| formula | space group | system | functional | remark | result |
|---|---|---|---|---|---|
| CaAuBi | P63mc | - | SevenNet-0 (machine-learned potential) | - | ΔH_f -0.71 eV atom⁻¹ |
| intermetallic Ba4Pt2CuAu | R3m, No. 160 | superlattice, 2/2 stacking | r²SCAN | - | ΔH_f -0.58 eV atom⁻¹ |
| intermetallic Mo2NiPt | Pmm2, No. 25 | superlattice, 1/1 stacking | EAM (force field) | - | B_0 132 GPa |
| BaCu3Si | P4/nmm | - | HSE06 | - | volume 19.6 Å3/atom |
| intermetallic Rh2PtTi4 | R-3m, No. 166 | - | PET-OMat-S (machine-learned potential) | - | volume 16.4 Å3/atom |
| ZnCdC2N4 | R-3m, No. 166 | superlattice, 1/1 stacking | r²SCAN | doubtful | hole effective mass (harmonic mean over directions) 0.708 m_0 |
| intermetallic CrCoCuIn | P4/mmm, No. 123 | superlattice, 2/2 stacking | PET-OMat-S (machine-learned potential) | - | B_0 111 GPa |
| PtPdNiGa | Pmmm | - | PBEsol | - | net spin moment 0.14 μB/atom |
| TaMoCr2C2 (tantalum molybdenum chromium carbide) | Pm, No. 6 | - | AM05 | - | DOS near E_F (about ±0.4 eV) 0.757 states/eV per atom |
| intermetallic Ir2CoNi | I-4m2, No. 119 | - | HSE12s+SOC | - | DOS near E_F (about ±0.4 eV) 0.586 states/eV per atom |
| TaNbRu2Co2Al2 | P-4m2, No. 115 | superlattice, 2/2 stacking | optB88-vdW | doubtful: it includes the strain energy of another functional's geometry | ΔH_f -0.50 eV atom⁻¹ |
| V2SnSb (vanadium tin antimonide) | Pmma, No. 51 | superlattice, 2/2 stacking | SevenNet-l3i5 (machine-learned potential) | - | B_0 119 GPa |